Within HSE06 ΔSCF on r2SCAN geometries, Zn_Ga–As_Ga in zincblende GaAs (No. 216) (charge -1, atom: As with 3 Ga at 2.42 to 2.43 Å and 1 Zn at 2.43 Å, 2.4 Å from the defect) (remark: such values missed their lab check; one k-point can split like atoms by about 0.3 eV) is found to have a ΔEB(As 3d) relative to the perfect crystal of -0.50 eV.
Within HSE06 ΔSCF on r2SCAN geometries, H_i–Zn_Ga in CuAu-I ordered In0.5Ga0.5As (In and Ga in alternate (001) planes (the real alloy is mostly random), charge 0, atom: As with 1 Zn at 2.39 Å, 1 Ga at 2.45 Å and 2 In at 2.61 Å, 2.4 Å from the defect) (remark: such values missed their lab check; one k-point can split like atoms by about 0.3 eV) is found to have a ΔEB(As 3d) relative to the perfect crystal of -0.20 eV.
Within HSE06 ΔSCF on r2SCAN geometries, a Sc_B center in cubic BAs (No. 216) (charge 0, atom: As with 4 B at 2.07 to 2.11 Å and 1 Sc at 3.10 Å, 3.1 Å from the defect) (remark: such values missed their lab check; one k-point can split like atoms by about 0.3 eV) is found to have a ΔEB(As 3d) relative to the perfect crystal of 0.30 eV.
An As atom (bonded to 1 Al at 2.41 Å, 2 Ga at 2.51 to 2.52 Å and 1 As at 2.51 Å; 2.5 Å from the defect's centre; 1.1 Å into the GaAs from the interface) at an As dangling bond (backed by two Ga) (charge +1; 0.8 Å into the GaAs from the interface) in a stack of Al2O3 on As-terminated GaAs(001) was studied in r2SCAN ΔSCF on HSE06 geometries (remark: atoms' shifts narrowly missed their lab check; one small model of the interface), where its ΔEB(As 3d) relative to the same atom in the defect-free system equals 1.41 eV.